Calculated properties

r2SCAN predicts that the neutral Ni self-interstitial in NiCuTe in F-43m (24-atom supercell) has a largest shift of a host atom of 0.064 Å. r2SCAN+rVV10 gives a sheet of Bi2Se2Te in R3m (3 monolayers) (remark: doubtful) an ionization energy of 4.7 eV. r2SCAN predicts that Nb substituting for Mo (site 2 of 4) in W3Mo5 in P4mm (1 in 20) has a density of states within about 0.4 eV of the Fermi level of 0.515 states/eV per atom. PBEsol predicts that a neutral Rh vacancy (site 3 of 3) in La2Rh4InSn3 in P-4m2 (30-atom cell, from the pure elements) has a formation energy of 0.9 eV. vdW-DF3-opt2 predicts that a neutral As-on-P antisite in B2PAs in Cm (+1.2% equibiaxial strain in (10-10) ∥ cubic {211}, supercell size: 36 atoms, pure elemental reservoirs) (remark: doubtful: it includes the strain energy of another functional's geometry) has a formation energy of 0.7 eV. LDA gives MgNi2AsO6 in R3 a density of states within about 0.4 eV of the Fermi level of 0.411 states/eV per atom, a spin polarisation near the Fermi level of 14.37 % and a largest spin moment on one atom of 1.167 μB. PBEsol gives a neutral Ta monovacancy in TaCo2B4 in Immm (35-atom supercell) a density of states within about 0.4 eV of the Fermi level of 0.472 states/eV per atom. vdW-DF2 predicts that the Ta2AlO6(001) surface in P42/mnm (8.9 Å thick) has a work function of 4.8 eV. PBEsol predicts that Pd8CuGe2 in Immm has a volume of 15 Å³ per atom. LAK gives an As substitutional on O (6-fold site) in Ba3SrNb2O9 in P-3m1 (1/18 substitution) (remark: doubtful: it includes the strain energy of another functional's geometry) a substitution energy of 6.7 eV. r2SCAN gives CrPO4F in C2/c a lattice constant a of 6.622 Å, a lattice constant b of 7.758 Å and a lattice constant c of 7.124 Å. HSE06+D3(BJ) gives an I substitutional on S (site 1 of 3) in Hf5S3Se7 in P3m1 (1/9 substitution) (remark: doubtful: the moment doesn't fit the electron count, so bands are partly filled on this k-mesh) a computed widest gap near the Fermi level of 0.687 eV, a computed gap between filled and empty levels of 0.000 eV, a net spin moment of the cell of 0.500 μB and a largest spin moment on one atom of 0.109 μB. GAM predicts that K2FeGeTe4 in I-42m has a largest spin moment on one atom of 3.345 μB. r2SCAN gives Mn3CoIr2Si6 in C2/m a density of 9.445 g/cm³, a mean distance to the nearest neighbour of 2.399 Å, a lattice constant a of 8.070 Å, a lattice constant b of 5.636 Å, a lattice constant c of 6.300 Å and a β of the conventional cell of 107.6 °. PBEsol gives an As substitutional on Se (next to 2 Al) in LaAlSe3 in C2/m (1/18 substitution) a computed widest gap near the Fermi level of 0.455 eV and a computed gap between filled and empty levels of 0.040 eV. HSE12s gives the Ni8P(110) surface in I4/mmm (10.3 Å thick) (remark: doubtful: the cells may be in different spin or electronic states, so their differences needn't come from the stated change) a density of states within about 0.2 eV of the Fermi level of 0.226 states/eV per atom, a spin polarisation near the Fermi level of 19.05 % and a largest spin moment on one atom of 1.147 μB. r2SCAN+D3(BJ)+SOC gives the (010) surface of La5RuSn2 in Pbam (18.7 Å film) a density of states within about 0.2 eV of the Fermi level of 0.898 states/eV per atom. HSE06 predicts that Ni5S7O in Cm (remark: doubtful: it includes the strain energy of another functional's geometry) has an energy of mixing from Ni5O8 and Ni5S8 in the C2/m structure of 118.5 meV/atom. r2SCAN predicts that a neutral Ag vacancy (next to 3 Ag, 8 Ca and 3 Rh) in Ca4RhAg3 in R-3m (32-atom cell) has a mean outward shift of the defect site's first shell of neighbours of -0.004 Å and a largest shift of a host atom of 0.174 Å. r2SCAN gives SrCaPt2Al6 in Amm2 a computed band gap of 0.0 eV. HSE06 gives SrMgAu2Ge2 in P-3m1 a density of states within about 0.2 eV of the Fermi level of 0.308 states/eV per atom. PBEsol+DMFT predicts that Ta4NiPt in I422 has a largest lasting moment of a d shell in the paramagnet of 0.036 μB, a largest instantaneous moment of a d shell of 1.078 μB and a mass enhancement of the quasiparticles of 1.028. r2SCAN predicts that Ba3Hf2MoO9 in P-3m1 has a density of states within about 0.4 eV of the Fermi level of 0.190 states/eV per atom, a spin polarisation near the Fermi level of 99.86 % and a largest spin moment on one atom of 1.227 μB. r2SCAN gives a N substitutional on S in Mn2GeS4 in I41/amd (1/16 substitution) a density of states within about 0.4 eV of the Fermi level of 0.519 states/eV per atom, a spin polarisation near the Fermi level of 12.30 %, a net spin moment of the cell of 29.18 μB and a largest spin moment on one atom of 3.659 μB. r2SCAN gives a neutral Mg monovacancy (site 2 of 2) in Mg3MnO4 in Cmmm (32-atom supercell) a mean outward shift of the defect site's first shell of neighbours of 0.116 Å and a largest shift of a host atom of 0.217 Å. HSE06 gives HfZrMo2Si2 in Pmn21 (remark: doubtful: it includes the strain energy of another functional's geometry) a formation energy of -0.8 eV per atom. HSE06 gives the (11-20) surface of Ni2AuSn2 in P3m1 (4.3 Å film) a work function of 4.6 eV. r2SCAN predicts that a Sc substitutional on Ti (site 2 of 2) in BaTiO3 (barium titanate) in C2221 (1/6 substitution) has a lattice constant a of 5.774 Å, a lattice constant b of 9.972 Å, a lattice constant c of 14.20 Å, a mean distance from the doped site to its 6 nearest neighbours of 2.089 Å and a change in volume per atom of 2.332 %. r2SCAN+D4+SOC predicts that the In2Ga3As2Sb3(100) surface in Imm2 (8.6 Å thick) (remark: doubtful: it includes the strain energy of another functional's geometry) has a surface energy of 0.6 J/m². LDA predicts that a Zr substitutional on Ta in TiTaV2Ge2 in P4mm (1/4 substitution) (remark: doubtful: it includes the strain energy of another functional's geometry) has a substitution energy of -0.8 eV. r2SCAN gives an Ir substitutional on Pt (site 5 of 6) in Pt6Pd4Si5 in C2 (1/12 substitution) a lattice constant a of 5.701 Å, a lattice constant b of 28.22 Å, a lattice constant c of 4.031 Å, a mean distance from the doped site to its 4 nearest neighbours of 2.407 Å and a change in volume per atom of -0.540 %. r2SCAN gives Mg3Zn4CdS2Se2Te4 in P1 an electron effective mass of 0.16 electron masses.